Computed values

According to B3LYP, ordered OsSbTe0.5S0.5 (P-1, No. 2) (remark: doubtful: it includes the strain energy of another functional's geometry) has an energy of mixing from OsSbTe and OsSbS in the P21/c structure of 57.86 meV/atom.